crystal & space group & system & theory & remark & result \\
\hline
chalcopyrite CdGeAs2 & - & (110) facet & r²SCAN & - & surface energy σ 0.57 J m⁻² \\
rhombohedral Ce1 O7 Pa2 & R-3m & - & HSE06 & - & average volume per atom 13.3 Å3/atom \\
double perovskite Ba2ScSbO6 & - & - & diffusion Monte Carlo on cohesion (with LDA's fixed nodes, against r2SCAN+rVV10) & - & ΔE_coh (DMC − DFT) -0.19 eV per atom \\
cubic Mo2 O4 Zn1 & Fd-3m & - & r2SCAN+U & - & D_calc 6.34 g/cc; energy relative to competing phases -16 meV atom⁻¹ \\
beta-Al2TiO5 & Cmcm & - & G0W0 with the Bethe-Salpeter equation (from r2SCAN) & estimated for the indirect exciton, with the direct one at 4.71 eV & calculated optical gap E_opt from G_0W_0 plus the Bethe-Salpeter equation 4.48 eV \\
orthorhombic As1 Mg1 P1 Si1 & I2_12_12_1 & - & diffusion Monte Carlo on cohesion (with LDA's fixed nodes) & - & cohesive energy E_coh from diffusion quantum Monte Carlo 3.60 eV per atom \\
chalcopyrite MgSiAs2 & I-42d & (110) facet & r2SCAN+rVV10 & - & ionization potential (IP) 5.49 eV \\
monoclinic O4 Y2 & C2/m & (001) facet & r²SCAN & - & surface energy σ 1.06 J m⁻² \\